| compound | space group | theory | result |
|---|---|---|---|
| indium tribromide | C2/m, no. 12 | r2SCAN+rVV10 | mean Bader charge (In) 1.53 e; mean Bader charge (Br) -0.51 e |
| CoRu₃ | P6₃/mmc, no. 194 | DFT-r2SCAN | states at the Fermi level per eV per atom of its element (Co 3d) 0.95; states at the Fermi level per eV per atom of its element (Ru 4d) 0.93 |
| C₁₂H₂₈N₄O₂P₂ | P1̄, no. 2 | r2SCAN+rVV10 | distance to the next valence band 0.14 eV |
| BiSc₂TaO₈ | Cmmm, no. 65 | DFT-r2SCAN | elastic constant (C11) 440 GPa; elastic constant (C12) 18.8 GPa; elastic constant (C13) 137 GPa; elastic constant (C22) 320 GPa; elastic constant (C23) 126 GPa; elastic constant (C33) 385 GPa |
| K2PS5 | P-1 | r2SCAN+rVV10 | distance to the next valence band 0.11 eV |
| KCaVCl6 | P-31c | DFT-HSE06 | sizes of the largest moments within atomic spheres (V) 1.76 μB |
| NaSH·H2O | C2/m | r2SCAN+rVV10 | distance to the next valence band 0.00 eV |
| bloedite-type Na₂Fe(SO₄)₂·4H₂O | - | r2SCAN+U | magnetisation 0.19 T |